## Mg$_{2}$Ir$_{5}$BeB$_{2}$ (P4/mbm)
PBE results
net moment: 0.0 μB per atom

## Sr$_{3}$TiO$_{5}$ (P4/mmm)
HSE06 results
theoretical band gap: 3.5 eV

## Pt2Mo-type VNi2 (Immm)
r2SCAN results
shear modulus: 95 GPa
Young's modulus: 250 GPa

## ZnWN$_{2}$ (P6$_{3}$/mmc)
HSE06 results
theoretical least direct gap: 2.39 eV

## RbNbO3 (R3m)
r2SCAN+rVV10 results
bulk modulus: 109 GPa

## PtS2Cl6 (P-1)
HSE06 with spin-orbit coupling results
excess of the least direct gap over the band gap by HSE06 with spin-orbit coupling: 0.00 eV
narrowing of HSE06's band gap by spin-orbit coupling: 0.14 eV

## K$_{2}$Zn$_{3}$Si$_{2}$Se$_{8}$ (C2)
r2SCAN+rVV10 results
volume: 24 Å³ per atom

## CoMnS$_{2}$ (P6$_{3}$mc)
r2SCAN results
energy of formation: -0.8 eV per atom

## layered lithium iron(III) oxide (R$\bar{3}$m)
r2SCAN results
energy of formation: -1.9 eV per atom
measured: LiFeO2 (cubic, Fm-3m): formation enthalpy -769 kJ/mol (298 K)

## Cs$_{2}$AgFeF$_{6}$ (Fm$\bar{3}$m)
HSE06 results
energy of formation: -2.5 eV per atom

## YMg$_{2}$B$_{6}$ (Pmma)
r2SCAN results
net moment: 0.0 μB per atom

## ScMgIn (Cmmm), (010) surface, another cut
r2SCAN results
surface energy: 1.0 J/m²

## VP2O7 (Fdd2)
r2SCAN+rVV10 results
net moment: 0.0 μB per atom

## Co$_{2}$Si$_{3}$ (P$\bar{4}$c2)
r2SCAN results
energy of formation: -0.2 eV per atom

## CsLiCaTe$_{2}$ (I$\bar{4}$m2)
HSEsol results
theoretical band gap: 3.1 eV

## P$_{2}$NCl$_{7}$ (C2/c)
r2SCAN+D4 results
density: 1.95 g/cm³
energy above competing phases: 22 meV/atom

## BaGeOTeS (P212121)
HSE06+D3 results
net moment: 0.0 μB per atom

## FeThTe$_{3}$ (Cmcm)
r2SCAN results
density: 7.82 g/cm³
energy above competing phases: 76 meV/atom
cohesive energy: 4.34 eV/atom

## Ca$_{2}$Mn$_{2}$SnGe (P4mm)
r2SCAN+rVV10 results
theoretical band gap: 0.2 eV

## Co3Si4O12 (C2/m)
r2SCAN results
volume: 12 Å³ per atom

## Li4CaAs2 (R-3m)
r2SCAN results
energy of formation: -1.0 eV per atom

## Sc2RhAuSb2 (I-42d)
PBE results
energy of formation: -0.9 eV per atom

## orthorhombic yttrium cobaltite, element: Co
PBEsol+U+V (U and V by linear response) results
largest moment of an atom by PBEsol+U+V: 0.00 μB

## K$_{2}$BaHfO$_{4}$ (P2/c)
DD-r2SCANH with spin-orbit coupling results
excess of the least direct gap over the band gap by DD-r2SCANH: 0.00 eV